| Formula | Symmetry | Method | Result | measured |
|---|---|---|---|---|
| BaIn$_2$Sb$_4$ | Pnma, orthorhombic | r2SCAN+rVV10 | calculated density 6.22 g/cm3; energy relative to the most stable decomposition products 1 meV atom⁻¹; E$_{coh}$ 3.17 eV atom⁻¹ | density = 6.327 g/cm³ (orthorhombic, calculated from lattice parameters) |
| CuTaS$_3$ | Pnma, orthorhombic | r2SCAN | calculated density 5.69 g/cm3; energy relative to the most stable decomposition products -43 meV atom⁻¹; E$_{coh}$ 5.04 eV atom⁻¹ | - |
| RuTa$_2$O$_7$F | Cmmm, orthorhombic | r2SCAN | calculated density 7.66 g/cm3; energy relative to the most stable decomposition products 15 meV atom⁻¹; E$_{coh}$ 6.40 eV atom⁻¹ | - |
| ZnSnSbAs | Cc | r2SCAN+rVV10 | calculated density 5.67 g/cm3; energy relative to the most stable decomposition products 12 meV atom⁻¹; E$_{coh}$ 2.91 eV atom⁻¹ | - |
| hafnium pentatelluride | Cmcm, orthorhombic | vdW-DF-cx | calculated density 6.96 g/cm3; energy relative to the most stable decomposition products 0 meV atom⁻¹; N(E$_F$) 0.09 per eV per atom | density = 6.858 g/cm³ (X-ray lattice constants) |
| CaMo6Se8 | R-3 | r2SCAN+rVV10 | calculated density 6.67 g/cm3; energy relative to the most stable decomposition products 13 meV atom⁻¹; E$_{coh}$ 4.82 eV atom⁻¹; N(E$_F$) 0.52 per eV per atom | - |
| Ca2TiRuO6 | P21/c | r2SCAN | calculated density 4.80 g/cm3; energy relative to the most stable decomposition products 5 meV atom⁻¹; E$_{coh}$ 5.98 eV atom⁻¹; N(E$_F$) 0.26 per eV per atom | - |
| ScIrSi$_2$ | Pnma, orthorhombic | r2SCAN | calculated density 7.28 g/cm3; E$_{coh}$ 5.97 eV atom⁻¹; N(E$_F$) 0.635 per eV per atom | - |